DFT results

Am(CN2)Cl (P21/m) was studied in r2SCAN, where its formation energy per atom equals -1.1 eV per atom. Within r2SCAN+rVV10, Tl2TaBr2Cl4 (No. 12) is found to have a formation energy per atom of -1.3 eV per atom. Within r2SCAN, Ba2PdCuSn4 (No. 38) is found to have a formation energy per atom of -0.6 eV per atom. Within r2SCAN, Ba3Mg4In4 (Immm) is found to have a formation energy per atom of -0.4 eV per atom. Rb4Zr6BCl18 (No. 12) was studied in r2SCAN+rVV10, where its formation energy per atom equals -2.2 eV per atom. YVRh2Sb2 (Pmn21) was studied in r2SCAN, where its formation energy per atom equals -0.8 eV per atom. Within r2SCAN, monoclinic rhenium(IV) oxide is found to have a formation energy per atom of -1.6 eV per atom. Experimentally, ReO2 (P21/c) has a formation enthalpy of -432.6 kJ/mol (monoclinic, 298 K). Within r2SCAN, SrMgIrO6 (No. 149) is found to have a formation energy per atom of -1.6 eV per atom. Li2Pt(OH)6 (P21/c) was studied in r2SCAN, where its formation energy per atom equals -1.2 eV per atom. Within r2SCAN, ZrCo6Zn5 (Cmmm) is found to have a formation energy per atom of 0.0 eV per atom. C20H20N6NiO10 (No. 2) was studied in r2SCAN+rVV10, where its formation energy per atom equals -0.3 eV per atom. Mg2ZrS4 (No. 91) was studied in r2SCAN, where its formation energy per atom equals -1.7 eV per atom.